Calculated properties

When Be substituting for Zn (site 3 of 3) in Zn3Mo2O9 [P21/m] (1 in 6) is calculated with DFT-HSE06, the computed maximum gap around the Fermi energy is 4.898 eV and the computed highest occupied to lowest unoccupied eigenvalue gap is 4.898 eV.
When Ni2Sc2Si [Immm, orthorhombic] is calculated with SOGGA, the computed bandgap is 0.0 eV.
We ran DFT-PBEsol on the neutral Ge vacancy (VGe) in alpha-cristobalite GeO2 (24-atom cell, O-rich) and found that its energy of formation is 6.5 eV.
When CsH [P63/mmc, hexagonal] is calculated with DFT-r2SCAN, the a is 4.376 Å and the length of lattice vector c is 7.606 Å.
When the neutral Au vacancy (VAu) (site 3 of 3) in Au3Pd [Pmm2, orthorhombic] (32-atom cell, Pd-rich) is calculated with PET-MAD-S 1.6 (machine-learned potential), the energy of formation is 0.9 eV.
We ran DFT-PBEsol on InPdSr [P31m, trigonal] and found that its a is 7.533 Å and its length of lattice vector c is 4.400 Å.
We ran rVV10 on Sb substituting for S (SbS) (site 3 of 3) in HfS3 [P21/m, monoclinic] (1 in 24) (remark: doubtful: the moment doesn't fit the electron count, so bands are partly filled on this k-mesh) and found that its computed highest occupied to lowest unoccupied eigenvalue gap is 0.000 eV.
When BiSc2O2 [I4/mmm, tetragonal] is calculated with OFR2, the N(E) within ~0.4 eV of EF is 0.124 states/eV per atom.